Computed values

Compound  Symmetry  Method  Result
As₃FrRb  Fmmm  r2SCAN+rVV10 shifted to the HSE06 gap  refractive index at long wavelengths 2.72; electronic permittivity 7.39; birefringence at long wavelengths 0.846; birefringence at 589 nm 1.138; onset of direct absorption at 1 per μm 1.13 eV; computed onset above band gap 0.28 eV
C₇H₇LiO₄  P2₁/c  r2SCAN+rVV10 shifted to the HSE06 gap  refractive index at long wavelengths 1.71; electronic permittivity 2.92; refractive index at 589 nm 1.75; birefringence at long wavelengths 0.185; birefringence at 589 nm 0.199; Abbe number 21
Sr2MgWN4  Pmmn  r2SCAN shifted to the HSE06 gap  refractive index at long wavelengths 2.26; electronic permittivity 5.12; refractive index at 589 nm 2.36; birefringence at long wavelengths 0.046; birefringence at 589 nm 0.058; onset of direct absorption at 1 per μm 2.89 eV
Ag₂Cl₆CoMn  R3  r2SCAN+U shifted to the HSE06 gap  refractive index at long wavelengths 1.92; electronic permittivity 3.67; refractive index at 589 nm 1.96; birefringence at long wavelengths 0.042; birefringence at 589 nm 0.046; Abbe number 31
MgO₆RuYb₂  R3̄  r2SCAN shifted to the HSE06 gap  refractive index at long wavelengths 2.81; electronic permittivity 7.87; birefringence at long wavelengths 1.359; birefringence at 589 nm 2.548; onset of direct absorption at 1 per μm 1.89 eV; computed onset above band gap 0.04 eV
Br₄ClTl₅  Immm  r2SCAN+rVV10 shifted to the HSE06 gap  refractive index at long wavelengths 2.19; electronic permittivity 4.78; refractive index at 589 nm 2.31; birefringence at long wavelengths 0.001; birefringence at 589 nm 0.002; Abbe number 11
CoF₆InRb  C2/c  r2SCAN+U shifted to the HSE06 gap  refractive index at long wavelengths 1.44; electronic permittivity 2.08; refractive index at 589 nm 1.45; birefringence at long wavelengths 0.019; birefringence at 589 nm 0.020; Abbe number 61
RbK3Te2  P-4m2  r2SCAN+rVV10 shifted to the HSE06 gap  refractive index at long wavelengths 1.87; electronic permittivity 3.50; refractive index at 589 nm 1.99; birefringence at long wavelengths 0.001; birefringence at 589 nm 0.001; Abbe number 9.1
AlBa₂BiS₅  Pnma  r2SCAN+rVV10 shifted to the HSE06 gap  refractive index at long wavelengths 2.37; electronic permittivity 5.63; refractive index at 589 nm 2.50; birefringence at long wavelengths 0.062; birefringence at 589 nm 0.083; Abbe number 14
CoIKO₆  P312  r2SCAN shifted to the HSE06 gap  refractive index at long wavelengths 1.95; electronic permittivity 3.81; refractive index at 589 nm 2.03; birefringence at long wavelengths 0.219; birefringence at 589 nm 0.266; Abbe number 16
vanadium(IV) fluoride (VF₄)  Cmmm  r2SCAN+U+rVV10 shifted to the HSE06 gap  refractive index at long wavelengths 1.67; electronic permittivity 2.78; refractive index at 589 nm 1.69; birefringence at long wavelengths 0.349; birefringence at 589 nm 0.377; Abbe number 37
Er₂O₅S₂Ti₂  I4/mmm  r2SCAN shifted to the HSE06 gap  refractive index at long wavelengths 2.38; electronic permittivity 5.69; refractive index at 589 nm 2.51; birefringence at long wavelengths 0.053; birefringence at 589 nm 0.076; onset of direct absorption at 1 per μm 2.74 eV